Simulation summary

Calculations on the gas-phase oxidative addition RhCl(PF3)2 + HI → RhHClI(PF3)2 with ωB97X-D3(BJ) yield a Hirshfeld charge q_Rh in reactant 1 of 0.13 e, an I–H interatomic distance for the bond undergoing reaction in the second reactant of 1.61 Å, a Mayer bond order of the second reactant's reacting iodine–hydrogen bond of 0.99 and a Hirshfeld (stockholder) charge of iodine in the second reactant of -0.06 e.
Calculations on the gas-phase oxidative addition Rh(C2H4)2(acac) + H2O → RhH(C2H4)2(acac)(OH) (acac: acetylacetonate) with ωB97X-D3(BJ) yield a Hirshfeld charge q_Rh in reactant 1 of 0.36 e, an O–H interatomic distance for the bond undergoing reaction in the second reactant of 0.96 Å, a Mayer bond order of the second reactant's reacting oxygen–hydrogen bond of 1.00 and a Hirshfeld (stockholder) charge of oxygen in the second reactant of -0.33 e.
Calculations on the gas-phase oxygen transfer RhCp + N2O → RhOCp + N2 with ωB97X-D3(BJ) yield a Hirshfeld charge q_Rh in reactant 1 of 0.23 e, a N–O interatomic distance for the bond undergoing reaction in the second reactant of 1.18 Å, a Mayer bond order of the second reactant's reacting nitrogen–oxygen bond of 1.74 and a Hirshfeld charge of the reacting N atom in the second reactant of 0.22 e.
Calculations on gas-phase Si₂H₆ activation by RhCl(PF₃)₂ through oxidative addition to yield Rh(SiH₃)₂Cl(PF₃)₂ with ωB97X-D3(BJ) yield a Hirshfeld charge q_Rh in reactant 1 of 0.13 e, a d(Si–Si) of the reacting bond in the second reactant of 2.33 Å, a Si-Si Mayer bond order (reacting bond, second reactant) of 0.95 and a Hirshfeld charge of the reacting Si atom in the second reactant of 0.2 e.
With ωB97X-D3(BJ), we obtain for the gas-phase oxidative addition RhCl(PF3) + SiH2Cl2 → RhH(SiHCl2)Cl(PF3) a Hirshfeld charge q_Rh in reactant 1 of 0.35 e, a Si–H interatomic distance for the bond undergoing reaction in the second reactant of 1.47 Å, a Mayer bond order of the second reactant's reacting silicon–hydrogen bond of 0.94 and a Hirshfeld (stockholder) charge of silicon in the second reactant of 0.35 e.
With ωB97X-D3(BJ), we obtain for gas-phase H₂O activation by RhCl(PF₃)₂ through oxidative addition to yield RhH(OH)Cl(PF₃)₂ a Hirshfeld charge q_Rh in reactant 1 of 0.13 e, an O–H interatomic distance for the bond undergoing reaction in the second reactant of 0.96 Å, a Mayer bond order of the second reactant's reacting oxygen–hydrogen bond of 1.00 and a Hirshfeld (stockholder) charge of oxygen in the second reactant of -0.33 e.
Calculations on gas-phase N₂H₄ activation by RhCl(PF₃) through oxidative addition to yield Rh(NH₂)₂Cl(PF₃) with ωB97X-D3(BJ) yield a Hirshfeld charge q_Rh in reactant 1 of 0.35 e, a d(N–N) of the reacting bond in the second reactant of 1.42 Å, a N-N Mayer bond order (reacting bond, second reactant) of 1.08 and a Hirshfeld charge of the reacting N atom in the second reactant of -0.23 e.
Calculations on the homogeneous gas-phase addition reaction Rh(acac)(1,5-COD) + Si$_2$H$_6$ → Rh(SiH$_3$)$_2$(acac)(1,5-COD) (acac: acetylacetonate, cod: 1,5-cyclooctadiene) with ωB97X-D3(BJ) yield a Hirshfeld charge q_Rh in reactant 1 of 0.34 e, a d(Si–Si) of the reacting bond in the second reactant of 2.33 Å, a Si-Si Mayer bond order (reacting bond, second reactant) of 0.95 and a Hirshfeld charge of the reacting Si atom in the second reactant of 0.2 e.
With ωB97X-D3(BJ), we obtain for the gas-phase oxidative addition RhCp(CO) + CH3OH → RhH(CH3O)Cp(CO) a Hirshfeld charge q_Rh in reactant 1 of 0.22 e, an O–H interatomic distance for the bond undergoing reaction in the second reactant of 0.96 Å, a Mayer bond order of the second reactant's reacting oxygen–hydrogen bond of 0.98 and a Hirshfeld (stockholder) charge of oxygen in the second reactant of -0.26 e.
With ωB97X-D3(BJ), we obtain for the gas-phase oxidative addition Rh(EtCp)(CO) + NH3 → RhH(EtCp)(NH2)(CO) a Hirshfeld charge q_Rh in reactant 1 of 0.21 e, a N–H interatomic distance for the bond undergoing reaction in the second reactant of 1.01 Å, a Mayer bond order of the second reactant's reacting nitrogen–hydrogen bond of 1.00 and a Hirshfeld (stockholder) charge of nitrogen in the second reactant of -0.33 e.
Calculations on the gas-phase oxidative addition RhCp + HI → RhHCpI with ωB97X-D3(BJ) yield a Hirshfeld charge q_Rh in reactant 1 of 0.23 e, an I–H interatomic distance for the bond undergoing reaction in the second reactant of 1.61 Å, a Mayer bond order of the second reactant's reacting iodine–hydrogen bond of 0.99 and a Hirshfeld (stockholder) charge of iodine in the second reactant of -0.06 e.
Calculations on the gas-phase oxidative addition RhCp(CO) + H2 → RhH2Cp(CO) with ωB97X-D3(BJ) yield a Hirshfeld charge q_Rh in reactant 1 of 0.22 e, a d(H–H) of the reacting bond in the second reactant of 0.76 Å and a H-H Mayer bond order (reacting bond, second reactant) of 1.00.
With ωB97X-D3(BJ), we obtain for the gas-phase oxidative addition RhCl3 + HI → RhHCl3I (remark: a ground state's spin is unsure) a Hirshfeld charge q_Rh in reactant 1 of 0.47 e.
With ωB97X-D3(BJ), we obtain for gas-phase H₂ activation by RhCl₃ through oxidative addition to yield RhH₂Cl₃ (remark: a ground state's spin is unsure) a Hirshfeld charge q_Rh in reactant 1 of 0.47 e.
Calculations on the gas-phase oxidative addition Rh(EtCp) + HCl → RhH(EtCp)Cl with ωB97X-D3(BJ) yield a Hirshfeld charge q_Rh in reactant 1 of 0.23 e, a Cl–H interatomic distance for the bond undergoing reaction in the second reactant of 1.28 Å, a Mayer bond order of the second reactant's reacting chlorine–hydrogen bond of 0.99 and a Hirshfeld (stockholder) charge of chlorine in the second reactant of -0.13 e.
Calculations on RhH(CO)$_3$ + H$_2$O → RhH$_2$(OH)(CO)$_3$ (gas phase, oxidative addition) with ωB97X-D3(BJ) yield a Hirshfeld charge q_Rh in reactant 1 of 0.07 e, an O–H interatomic distance for the bond undergoing reaction in the second reactant of 0.96 Å, a Mayer bond order of the second reactant's reacting oxygen–hydrogen bond of 1.00 and a Hirshfeld (stockholder) charge of oxygen in the second reactant of -0.33 e.